First-principles data

r2SCAN meta-GGA run on scandium nitride (space group Fm3̄m, No. 225), tensile loading in the [100] direction, uniaxial stress state finished: lateral strain normal to both the tensile axis and [010] at 1% elongation = -0.2 %, lateral strain normal to both the tensile axis and [010] at 2.5% elongation = -0.5 %
r2SCAN meta-GGA run on Mo (space group Im-3m), ordered alloy with Zn on 1 of 16 Mo sites, neutral Mo15Zn cell of symmetry Pm-3m, in tension along [100], other stresses relaxed finished: lateral strain normal to both the tensile axis and [010] at 1% elongation = -0.3 %, lateral strain normal to both the tensile axis and [010] at 2.5% elongation = -0.7 %, lateral strain normal to both the tensile axis and [010] at 5% elongation = -1.4 %, lateral strain normal to both the tensile axis and [010] at 7.5% elongation = -2.1 %, lateral strain normal to both the tensile axis and [010] at 10% elongation = -2.8 %, lateral strain normal to both the tensile axis and [010] at 12.5% elongation = -3.6 %